crystal, space group, case, functional, remark, result
adsorbate-free AlN(10-10), -, "band of the antisymmetric N-C stretch of CH3 bonded to N (the highest in wavenumber of 3 such; one mode per cell) at the reacting site after the step Hf(NMe2)4 → Hf(NMe2)3* + NMe2*, 0.9 nm² per periodic cell", DFT-PBEsol, "not checked against measurements; the product may have lower forms; rough, from few k-points", in-plane infrared intensity Ix + Iy per cell 36 km/mol
cubic Al3GaP4, No. 215, "Ru_i, ordered phase of the alloy", hybrid DFT (HSE06), a lower state may be missing; less sure for a partly filled d or f shell; this method missed its lab check, ε(1+/2+) − Ev 0.73 eV; Ec − ε(1+/2+) 1.57 eV; ε(0/1+) − Ev 1.30 eV; Ec − ε(0/1+) 1.01 eV
diamond cubic Si, No. 227, "Zn_Si–S_Si pair, charge +1, spin 1/2, about Cs symmetry, nucleus: Si with 3 Si at 2.33 to 2.35 Å and 1 Zn at 2.34 Å, 3.97 Å from the atom with the most spin", r²SCAN on HSE06 geometries, probably depends on the cell's size, net spin within the atom's Voronoi cell 0.006 electrons
Sn(NMe2)4 adsorbed on bare β-Si3N4(0001), -, "coverage 0.67 per nm², intact", r²SCAN+rVV10, "the surface is metastable, as it has a lower form", shortest bond from adsorbate Sn to surface N 2.14 Å; shortest bond from adsorbate N to surface Si 1.84 Å; shortest bond from adsorbate H to surface Si 1.66 Å; largest adsorption-induced change in Sn-N bond length 0.302 Å; largest adsorption-induced change in C-H bond length 0.144 Å; largest adsorption-induced change in C-N bond length -0.084 Å
Mn_5 on θ-TaN(0001) terminated by 1 ML NH at the next N sites, -, energetically preferred 3D or upright adsorption geometry, DFT-PBEsol, an idealized termination, d_min(Mn-Mn) in the cluster 2.22 Å; min. distance to a surface nitrogen atom 1.92 Å; cluster charge by Bader (QTAIM) partitioning 1.78 e; Σm_Hirshfeld over the cluster atoms (spin only) 0.0 μB; cluster–substrate binding energy excluding the relaxation of the detached cluster (positive = bound) 6.61 eV
amorphous InGaZnO4 with 6.9 OH per nm², -, "band of the twist of SiH2 bonded to two O (mixed with the bend of OH bonded to two Zn; one mode per cell) at the reacting site after the step O-H* + O-SiH2(NHtBu)* → (O)2SiH2* + tBuNH2 (earlier: SiH2(NHtBu)2 binds at O-H and loses NHtBu as tBuNH2), 1.2 nm² cell", rev-vdW-DF2, "not checked against measurements; one small patch, and a learned potential made the glass; the product may have lower forms", surface-normal component of the infrared intensity per cell 0.2 km/mol
clean (100) surface of copper, -, "S atom (in F3S, which has no bond to the surface; bonded to 3 F) of reacted SF6 (split into F3S (with no bond to the surface) and 3 × F (on Cu)), surface coverage 0.99 nm⁻²", r²SCAN on r²SCAN+rVV10 geometries, "other products may be lower; a charge-transfer final state, so the main line may lie higher", "Bader charge on S in the core-hole state, including the charge of the hole 1.93 e; extra electrons in the adsorbate's Bader volumes with the core hole relative to the ground state (overestimate of charge transfer) 0.98"
the reaction MoO2(acac)2* → MoO2(acac)* + acac* on Mo(110) precovered with 5.7 CH3 per nm², -, "1.75 nm² cell, acac: acetylacetonate", rev-vdW-DF2, "this method missed its lab check on clean surfaces' barriers; only an estimate, as no saddle converged", activation energy from the adsorbed reactant 1.67 eV; TS energy vs. gas-phase reactant -2.20 eV; difference in gas-referenced transition-state energy between the covered and clean surfaces (covered − clean) 3.76 eV
the product complex of the gas-phase protolysis MoCl4F + HF → MoCl3F2 + HCl, -, doublet, r²SCAN-D4//ωB97X-D3(BJ), not checked against measurements, enthalpy relative to the separated reactants at 298 K -40.2 kJ/mol
Al3Sc, Pm-3m, "free-standing 3.07 nm thick (111) film, 13 atomic layers, with 3.5 O atoms/nm² adsorbed in an ordered layer on the top face, 300 K, current along [10-1]", PBEsol on rescaled r²SCAN geometries, not checked against measurements, width-normalised Sharvin conductance GSh/W 14.5 G₀/nm; ballistic electrical conductance divided by cross-section area 0.368 ×10¹⁵ S/m²; conductance per unit cross section relative to bulk in the ballistic limit 0.639; conductivity relative to bulk at the same constant relaxation time 0.426; ballistic conductance relative to the clean film along the same crystal direction 0.966
a free-standing (0001) film of 6 cation layers cut from wurtzite (P63mc) GaN, -, "2×2 cell, with 1 × (OH⁻ added on the positive face and H⁺ added on the negative face) per 35 Å² cell", r²SCAN+rVV10, "not checked against measurements; unsure, as the film's gap is nearly or fully closed in r2SCAN+rVV10; without spin, though a triplet is lower in r2SCAN+rVV10; it may have no barrier to the lower form; sensitive to the arrangement of H; only metastable", vacuum level difference between the polar faces (positive minus negative) -2.32 eV
a 2-atom Sb cluster on monolayer MoSe2, -, "lowest form found, unreacted with the surface", DFT-PBEsol, the same calculation in r2SCAN+rVV10 missed its lab check, "Eb = [n E_adatom/slab − E_cluster/slab − (n − 1) E_slab]/n 1.52 eV; detachment energy of one atom to an isolated adatom 3.05 eV; E_bind per atom, free-atom reference (positive = stable) 1.85 eV"
gaseous YCl2(OtBu)⁻, -, "doublet, anion of: (tert-butoxo)dichloroyttrium", ωB97X-D3(BJ), -, net Hirshfeld charge on the Y atom 0.20 e; Hirshfeld charge on each Cl atom -0.41 e; Hirshfeld charge on the tert-butoxide ligand -0.38 e; net Hirshfeld spin population at the Y site 0.93; unpaired spin population on each chlorine from Hirshfeld analysis 0.02; OtBu Hirshfeld spin population 0.03
a free-standing (010) film of 6 cation layers cut from polar orthorhombic (Pca21) ZrO2, -, "polar axis c, 2×1 cell, bare, doped with 2 Al for Zr and 1 O vacancy per 54 Å² cell, dopants in the outermost cation layer", r²SCAN+rVV10, not checked against measurements, "average change in bond vectors upon doping, cation layer 1 counted from the surface near the dopants 0.59 Å; average change in bond vectors upon doping, cation layer 2 counted from the surface near the dopants 0.44 Å; average change in bond vectors upon doping, cation layer 3 counted from the surface near the dopants 0.33 Å; average change in bond vectors upon doping, cation layer 4 counted from the surface near the dopants 0.18 Å; average change in bond vectors upon doping, cation layer 5 counted from the surface near the dopants 0.05 Å; average change in bond vectors upon doping, cation layer 6 counted from the surface near the dopants 0.02 Å"
zinc-blende GaP, -, "H_i–Si_Ga pair, charge 0, atom: Si with 1 H at 1.54 Å and 4 P at 2.28 to 2.61 Å, part of the defect", HSE06 ΔSCF on r²SCAN geometries, such values missed their lab check; one k-point can split like atoms by about 0.3 eV; the frozen core may make Si's shifts 10 to 20% too large, Si 2p core-level shift with respect to Si_Ga in the +1 charge state -0.83 eV
the gas-phase dissociative ionization e⁻ + SiF3(hmds) → SiF2(hmds) + F⁺ + 2 e⁻, -, hmds: bis(trimethylsilyl)amido, r²SCAN-D4//ωB97X-D3(BJ), not checked against measurements, thermodynamic threshold (T = 0 K) 24.39 eV
4H-SiC, -, "defect pair of a Si vacancy and a vanadium-on-Si substitution, 4H host, -1 charge state, spin-1 center at hexagonal and quasi-cubic Si sites, symmetry close to Cs", r²SCAN on HSE06 geometries, -, summed spin population Σρ(C) 1.99 electrons; summed spin population Σρ(Si) 0.07 electrons; summed spin population Σρ(V) -0.06 electrons
amorphous HfO2 bearing 6.7 fluorine atoms per square nanometer, -, "surface Hf atom (bonded to 3 O and 3 F, and to As of the adsorbate; 2.7 Å below the adsorbate-free surface's top heavy atom) beside intact adsorbed AsH3, surface coverage 0.84 nm⁻²", r²SCAN ΔSCF on r²SCAN+rVV10 geometries, "its lab check passed, but had no case like this; one small patch, and a learned potential made the glass; the surface is metastable, as it has a lower form; its calibration, in a metal, may not carry over; a bond of the surface opens; less sure for a transition metal in a compound", "Hf 4f7/2 core ionization energy (relative to the vacuum level of the surface with no adsorbate, calibrated using one experimental peak) 22.50 eV"
β-Ga2O3, No. 12, "H_i–Ca_Ga pair, gallium site having 6 oxygen neighbours, mean distance 2.00 Å, excess of spin-up over spin-down worth 1 μB at charge +1 and 0 μB at charge 0", DD-r²SCAN, such values missed their lab check, "Franck–Condon shift dFC in charge state +1, from the geometry of charge state 0 1.22 eV; SHR in charge state +1, from the geometry of charge state 0 34; effective vibrational energy ħΩ of the charge +1 state along the +1/0 configuration coordinate 30 meV; Franck–Condon shift dFC in charge state 0, from the geometry of charge state +1 1.46 eV; SHR in charge state 0, from the geometry of charge state +1 36; effective vibrational energy ħΩ of the charge 0 state along the +1/0 configuration coordinate 36 meV"
adsorbed CoCl2 reacting with adsorbed Si to give adsorbed CoCl plus adsorbed SiCl on the Si-terminated (111) surface of CoSi2 precovered with 16.1 Si per nm², -, slab cell with a surface area of 1.12 nm², optB88-vdW//rev-vdW-DF2, this method puts whole depositions too far uphill; it may split as it lands, reaction energy with each species adsorbed separately -0.05 eV
Si0.5Ge0.5(100)(2×1) with one H on each dimer atom and 4.9 HCl per nm² adsorbed onto it, -, 1.23 nm² slab cell, r²SCAN+rVV10, "a rebuilt layer, which a real surface needn't reach; one random arrangement of the alloy; this method missed its lab check on level shifts", highest occupied energy level in the top half of the slab with respect to vacuum -5.59 eV; CBM of the slab's upper half vs. vacuum -4.00 eV
tetragonal ZrSiO4, No. 141, Ru_i, DFT (r2SCAN), -, "shortest Ru–O bond length, q = +5 1.81 Å; shortest Ru–O bond length, q = +4 1.97 Å; shortest Ru–O bond length, q = +3 2.01 Å; shortest Ru–O bond length, q = +2 2.05 Å; shortest Ru–O bond length, q = +1 2.06 Å; shortest Ru–O bond length, q = 0 2.03 Å"
α-cristobalite SiO2(101) with 4.9 single silanols per nm², -, "band of the Si-O stretch of OH bonded to Si (mixed with the motion of the slab's own bonds; the higher in wavenumber of 2 such; one mode per cell) at the reacting site after the step Mg-O-H* + HfCl4 → Mg-O-HfCl3* + HCl (earlier: MgCp2 binds at O-H and loses Cp as CpH, then H2O replaces the grafted group's Cp with OH, releasing CpH), 1.6 nm² cell", r²SCAN+rVV10, the product may have lower forms, bond length averaged over the stretching bonds 1.615 Å; longitudinal Cartesian force constant between the bonded atoms 28.9 eV/Å²; share of the assigned vibration in the band 71 %
monoclinic ZrO2, -, "V_O–Nb_Zr pair, charge -2, spin 1/2, on the O site with 4 Zr at a mean 2.21 Å, about C1 symmetry, nucleus: Zr with 7 O at 2.05 to 2.28 Å, 3.47 Å from the atom with the most spin", PBEsol on HSE06 geometries, not checked against measurements, CQ(⁹¹Zr) -17.0 MHz
fluorinated α-Al2O3(0001) slab with 15.3 nm⁻² bridging F, -, "recoil ejection of Al from the surface, Al bonded to 6 O atoms of the slab and 2.89 Å lower than the highest atom, initial velocity along the outward normal, 1.37 nm² supercell, T = 0 K", r²SCAN molecular dynamics, not checked against measurements; it probably has to squeeze past another atom, threshold energy for recoil ejection of Al in the form of AlF3 16.5 eV
perovskite CaTiO3 supercell of 8 formula units with 1 Ti replaced by Mg and another 2 by Nb, -, "space group P1, fully optimized lattice, most stable atomic arrangement found", r²SCAN+rVV10, not checked against measurements, oxygen character of the valence-band-edge states 0.95; titanium character of the conduction-band-edge states 0.72; niobium character of the conduction-band-edge states 0.20; oxygen character of the conduction-band-edge states 0.07
amorphous Ga-Zn oxide (Ga:Zn = 1:2), -, "O atom (bonded to 1 Ga and 2 Zn; 2.90 Å from the defect) at an O vacancy (charge 0; the missing O was bonded to 1 Ga and 2 Zn; nearest metals Zn at 1.3 Å, Ga at 1.6 Å, Zn at 1.7 Å, Zn at 3.4 Å and Ga at 3.5 Å)", DFT (r2SCAN), not checked against measurements; a learned potential made the glass; with the core hole its sign may differ, "initial-state O 1s core-level binding energy shift relative to the O average in the defect-free film -0.70 eV; initial-state contribution to the O 1s binding energy shift, referenced to the same atom with no defect present -0.18 eV"
"Ge(110), with one H on each top Ge atom, after adsorbing 2.2 HCl per nm²", -, "removal of one surface atom as GeCl2(g), 1.36 nm² cell", r²SCAN+rVV10, "not checked against measurements; a rebuilt layer, which a real surface needn't reach; an upper bound", "minimum removal energy over the sites sampled, any ligands coming from the surface 3.74 eV"
the reaction Ni(CO)4* → Ni(CO)3* + CO* on Si-terminated NiSi2(111) precovered with 5.2 CH3 per nm², -, 1.15 nm² cell, harmonic transition-state theory on r²SCAN+rVV10//rev-vdW-DF2, "the same calculation in rev-vdW-DF2 missed its lab check on clean surfaces' barriers; any barrier to entering the layer is left out; may be too fast, as any rise to the separated fragments isn't counted", "log10 γ (reaction probability per gas-phase collision with the surface, no blocking by the layer, 300 °C) -4.8"
amorphous Ga-Zn mixed oxide with a molar Ga-to-Zn ratio of 2:1, -, "O atom (bonded to 2 Ga and 1 Zn; 3.41 Å from the defect) at an O vacancy (charge 0; the missing O was bonded to 3 Ga; nearest metals Ga at 1.4 Å, Ga at 1.9 Å, Ga at 2.7 Å, Zn at 3.2 Å and Ga at 3.5 Å)", DFT (r2SCAN), not checked against measurements; a learned potential made the glass; with the core hole its sign may differ, "initial-state O 1s core-level binding energy shift relative to the O average in the defect-free film -0.41 eV; initial-state contribution to the O 1s binding energy shift, referenced to the same atom with no defect present -0.26 eV"
Si–Si bond rupture on H₂O attack in aqueous medium (silicon represented by the cluster Si(SiH3)F2–SiH3), -, "4 additional explicit water molecules, pure water, associative mechanism", PBE0-D3(BJ)/SMD//B3LYP-D4, this method missed its lab check, ΔG‡ at 25 °C (maximum rise in G from the reactants or any prior minimum) 73.5 kJ/mol; log10 of the Eyring rate constant per bond (s⁻¹) in pure water at 25 °C -0.1
HfSiO4, I41/amd, "interstitial As, in the growth that favours it most, with chemical potentials relative to the elements of 0 eV for As", r²SCAN with HSE06 band edges, a lower state may be missing; not checked against measurements, charge-state +2 formation energy (EF at the VB maximum) 1.66 eV; charge-state +1 formation energy (EF at the VB maximum) 4.79 eV; charge-state 0 formation energy (EF at the VB maximum) 8.90 eV; charge-state -1 formation energy (EF at the VB maximum) 13.00 eV; charge-state -2 formation energy (EF at the VB maximum) 18.38 eV; charge-state -3 formation energy (EF at the VB maximum) 23.14 eV